First-principles data

- single Co adatom on fcc Co(100): RPBE shortest adatom–Co bond length at the saddle point of the hop with the lowest activation energy 2.22 Å, hTS of the easiest hop (zero at the clean surface's outermost atom) 1.74 Å, net Bader charge at the saddle point of the lowest-energy hopping path 0.05 e, magnitude of the adatom's Hirshfeld magnetic moment (spin only) at the easiest hop's transition state 2.15 μB